First-principles data

## Be4TeO7 (F-43m), neutral Te vacancy, 48-atom cell, from the pure elements
SevenNet-0 (machine-learned potential) results
formation enthalpy: 13.74 eV

## PtPdSi2 (Pmn2_1)
MACE-MPA-0 (machine-learned potential) results
polycrystalline shear modulus in the Voigt-Reuss-Hill approximation: 64.79 GPa
isotropic Young's modulus in the Voigt–Reuss–Hill (VRH) scheme: 171.9 GPa

## MgZnGe2Sb4 (I-4), neutral Ge vacancy (site 2 of 2), 32-atom cell
LAK results
remark: doubtful
total spin magnetic moment of the cell: 0.250 μ_B
largest atomic spin magnetic moment: 0.009 μ_B

## B33 ZrPt, (001) surface plane, 12.8 Å film
PW91 results
N(E) within ~0.2 eV of E_F: 0.718 states/eV per atom